Within DFT-HSE06, a (0 1 0) slab of MnRh<sub>6</sub>Al<sub>5</sub> intermetallic [Cmmm] (12.6 Å thin film) is found to have a density of states within about 0.2 eV of the Fermi energy of 0.218 states/eV per atom, an electron spin polarization in an energy window around E<sub>F</sub> of -1.51 % and a max. atomic spin moment m<sub>s</sub> of 4.196 μB.
Within SevenNet-l3i5 (machine-learned potential), the (100) surface of YPt2GaGe [P4/nmm] (6.2 Å film) is found to have a surface energy γ of 0.97 J/m2.